Calculated properties

SrNd3Ti4O12 [Pm, No. 6] by r2SCAN → mass per unit volume 6.22 g/cm^3, energy relative to competing phases -2 meV atom⁻¹, DOS(EF) 0.23 per eV per atom
Mg2InSbTe2 [P3m1] by r²SCAN+rVV10 → mass per unit volume 4.40 g/cm^3, energy relative to competing phases 38 meV atom⁻¹, atomisation energy per atom 3.06 eV per atom
ZnAs2Cl2 [R-3m, No. 166] by Meep, on r²SCAN with the gap of HSE06 → polarization extinction ratio (PER) of the wire grid at 193 nm 40.3 dB, wire-grid transmittance T at λ = 193 nm 28 %
Ni2RhIr2 [Immm] by r²SCAN, from the optical spectrum → conduction-electron plasma energy 5.40 eV
Cd4SnGe2SiAs8 [P2, No. 3] by r²SCAN+rVV10 → calculated band gap Eg 0.33 eV
C10H8B2F2 [P-1, No. 2] by r²SCAN+D4 → mass per unit volume 1.42 g/cm^3, energy relative to competing phases 263 meV atom⁻¹
Sc4ON3 [Pm-3m, No. 221] by r2SCAN → lowest principal value of ρe-ph at room temperature from the r2SCAN functional 12.09 μΩ cm, resistivity anisotropy ρ_max/ρ_min (r2SCAN) 1.00, electrical resistivity due to phonon scattering at 77 K, calculated with Ziman's formula and the r2SCAN functional 0.29 μΩ cm, temperature coefficient of resistivity (TCR) due to electron-phonon scattering at room temperature, calculated with r2SCAN 0.530 % per K, Drude momentum relaxation time at room temperature calculated with r²SCAN 19.6 fs, intraband plasma energy at the r2SCAN level 4.54 eV
Pd5GaBr2 [I4/mmm, No. 139] by r2SCAN → formation enthalpy -0.37 eV per atom
Na3TlF6 [P31c, No. 159], gap: G0W0 by the Bethe-Salpeter equation (on r²SCAN's bands, from G0W0's gap) → calculated optical gap (first bright exciton, based on the G₀W₀ band gap) 5.60 eV
Sr3Ir2O8 [P-62c, No. 190] by r2SCAN → mass per unit volume 6.99 g/cm^3, energy relative to competing phases 11 meV atom⁻¹, atomisation energy per atom 5.24 eV per atom
CsTa3O8 (10-14) [R-3m, No. 166] by r2SCAN → ionization energy 6.56 eV
Cu2Pd3O8 [C2/m] by r²SCAN+U → maximum on-site magnetic moment 0.61 Bohr magnetons, magnetisation μ0M 0.00 T, magnetic energy difference ΔE = E_other − EFM (lowest-energy other order) -5 meV per magnetic atom
Ba2GeS4 [Pnma, No. 62] by r2SCAN → formation enthalpy -1.70 eV per atom
Li3Zr3TiNi4In3Pb [Cm, No. 8] by HSE06 → atomic volume 16.1 A^3/atom
CaYNi2H6 [Fm-3m], spin-orbit: if heavy by r2SCAN → phonon-limited resistivity at room temperature along the most conductive direction (r2SCAN, with any spin-orbit correction) 10.76 μΩ cm, maximum-to-minimum directional resistivity ratio from r2SCAN with any spin-orbit coupling correction 1.00, r2SCAN Ziman electron-phonon resistivity at 77 K, SOC-corrected where applicable 1.14 μΩ cm, d ln ρe-ph/dT at room temperature (r2SCAN, SOC-corrected where applicable) 0.550 % per K, Drude relaxation time at room temperature (r2SCAN, with any spin-orbit correction) 28.5 fs, r²SCAN intraband plasma frequency with spin-orbit coupling correction, if any 3.99 eV
TiO(SeO3) [C2/c, No. 15] by r²SCAN+D4 → compression modulus 68 GPa